LiCaNpN3 (space group No. 11) was studied in r²SCAN, where its electron density-of-states effective mass equals 15 m₀, its electron effective density of states (Nc) at 300 K equals 1.4e+21 per cm³, its spacing of the two lowest conduction bands in the spin channel of the CBM equals 0.04 eV, its hole eff. mass equals 17 m₀, its DOS effective mass m*_DOS (holes) equals 14 m₀ and its effective valence band density of states (300 K) equals 1.3e+21 per cm³.

TlGeIrO6 (space group No. 163) was studied in r²SCAN, where its electron density-of-states effective mass equals 4.0 m₀, its electron effective density of states (Nc) at 300 K equals 2e+20 per cm³, its spacing of the two lowest conduction bands in the spin channel of the CBM equals 0.23 eV, its hole eff. mass equals 0.97 m₀, its DOS effective mass m*_DOS (holes) equals 3.9 m₀ and its effective valence band density of states (300 K) equals 2e+20 per cm³.

Within r²SCAN, ordered Na0.2Li0.8Cl (space group No. 12) is found to have an electron density-of-states effective mass of 0.47 m₀, an electron effective density of states (Nc) at 300 K of 8e+18 per cm³, an energy offset of the second conduction band from the first of 1.31 eV, a hole eff. mass of 2.2 m₀, a DOS effective mass m*_DOS (holes) of 7.9 m₀ and an effective valence band density of states (300 K) of 5.6e+20 per cm³.

C8H12BGaIN4S2 (space group C2/m) was studied in r2SCAN+rVV10, where its electron density-of-states effective mass equals 1.0 m₀, its electron effective density of states (Nc) at 300 K equals 2.6e+19 per cm³, its energy offset of the second conduction band from the first equals 0.89 eV, its hole eff. mass equals 7.3 m₀, its DOS effective mass m*_DOS (holes) equals 7.8 m₀ and its effective valence band density of states (300 K) equals 5.4e+20 per cm³.

C36H36N2Si2 (space group No. 2) was studied in r2SCAN+rVV10, where its electron density-of-states effective mass equals 5.2 m₀, its electron effective density of states (Nc) at 300 K equals 3e+20 per cm³, its energy offset of the second conduction band from the first equals 1.26 eV, its DOS effective mass m*_DOS (holes) equals 14 m₀, its effective valence band density of states (300 K) equals 1.3e+21 per cm³ and its energy separation between the two highest valence bands equals 0.30 eV.

Cs2TiW3O12 (space group No. 166) was studied in r²SCAN, where its electron density-of-states effective mass equals 2.5 m₀, its electron effective density of states (Nc) at 300 K equals 1e+20 per cm³, its energy offset of the second conduction band from the first equals 0.00 eV, its hole eff. mass equals 2.6 m₀, its DOS effective mass m*_DOS (holes) equals 10 m₀ and its effective valence band density of states (300 K) equals 7.9e+20 per cm³.

Within r²SCAN, Ba5V3O12F apatite is found to have an electron density-of-states effective mass of 16 m₀, an electron effective density of states (Nc) at 300 K of 1.7e+21 per cm³, an energy offset of the second conduction band from the first of 0.00 eV, a hole eff. mass of 22 m₀, a DOS effective mass m*_DOS (holes) of 19 m₀ and an effective valence band density of states (300 K) of 2e+21 per cm³.

Within r2SCAN+rVV10, C14H20N2NaO2P (space group No. 9) is found to have an electron density-of-states effective mass of 4.6 m₀, an electron effective density of states (Nc) at 300 K of 2.5e+20 per cm³, an energy offset of the second conduction band from the first of 0.00 eV, a hole eff. mass of 8.9 m₀, a DOS effective mass m*_DOS (holes) of 14 m₀ and an effective valence band density of states (300 K) of 1.4e+21 per cm³.

Within r²SCAN, YScO3 (space group No. 194) is found to have an electron density-of-states effective mass of 4.1 m₀, an electron effective density of states (Nc) at 300 K of 2.1e+20 per cm³, an energy offset of the second conduction band from the first of 0.00 eV, a hole eff. mass of 1.5 m₀, a DOS effective mass m*_DOS (holes) of 2.6 m₀ and an effective valence band density of states (300 K) of 1e+20 per cm³.

YZnInS3 (space group No. 63) was studied in r²SCAN, where its electron density-of-states effective mass equals 2.3 m₀, its electron effective density of states (Nc) at 300 K equals 8.6e+19 per cm³, its energy offset of the second conduction band from the first equals 0.00 eV, its hole eff. mass equals 0.71 m₀, its DOS effective mass m*_DOS (holes) equals 0.72 m₀ and its effective valence band density of states (300 K) equals 1.5e+19 per cm³.

Pb3Se2I2 (space group No. 12) was studied in r2SCAN+rVV10, where its electron density-of-states effective mass equals 0.55 m₀, its electron effective density of states (Nc) at 300 K equals 1e+19 per cm³, its energy offset of the second conduction band from the first equals 0.53 eV, its hole eff. mass equals 0.43 m₀, its DOS effective mass m*_DOS (holes) equals 0.81 m₀ and its effective valence band density of states (300 K) equals 1.8e+19 per cm³.

Ba2NdMoO6 (space group No. 12) was studied in r2SCAN+U, where its electron density-of-states effective mass equals 1.8 m₀, its electron effective density of states (Nc) at 300 K equals 6.2e+19 per cm³, its spacing of the two lowest conduction bands in the spin channel of the CBM equals 0.18 eV, its hole eff. mass equals 4.8 m₀, its DOS effective mass m*_DOS (holes) equals 9.4 m₀ and its effective valence band density of states (300 K) equals 7.3e+20 per cm³.

Cu3Co(OH)6Cl2 (space group No. 4) was studied in r2SCAN+U, where its electron density-of-states effective mass equals 12 m₀, its electron effective density of states (Nc) at 300 K equals 1e+21 per cm³, its spacing of the two lowest conduction bands in the spin channel of the CBM equals 0.15 eV, its hole eff. mass equals 10 m₀, its DOS effective mass m*_DOS (holes) equals 8.0 m₀ and its effective valence band density of states (300 K) equals 5.7e+20 per cm³.

Cs2CuCl4 (space group No. 62) was studied in r2SCAN+rVV10, where its electron density-of-states effective mass equals 4.2 m₀, its electron effective density of states (Nc) at 300 K equals 2.2e+20 per cm³, its spacing of the two lowest conduction bands in the spin channel of the CBM equals 0.00 eV, its exchange splitting between the conduction band minima of the two spin channels equals 0.06 eV, its hole eff. mass equals 2.1 m₀ and its DOS effective mass m*_DOS (holes) equals 3.7 m₀.

SrPbF6 (space group No. 225) was studied in r²SCAN, where its electron density-of-states effective mass equals 1.0 m₀, its electron effective density of states (Nc) at 300 K equals 2.7e+19 per cm³, its energy offset of the second conduction band from the first equals 4.60 eV, its hole eff. mass equals 7.6 m₀, its DOS effective mass m*_DOS (holes) equals 25 m₀ and its effective valence band density of states (300 K) equals 3.1e+21 per cm³.

Within r2SCAN+rVV10, C14H16CoO9 (space group P-1) is found to have an electron density-of-states effective mass of 9.9 m₀, an electron effective density of states (Nc) at 300 K of 7.8e+20 per cm³, a spacing of the two lowest conduction bands in the spin channel of the CBM of 0.21 eV, a DOS effective mass m*_DOS (holes) of 12 m₀, an effective valence band density of states (300 K) of 1e+21 per cm³ and an energy offset ΔE to the next same-spin valence band of 0.09 eV.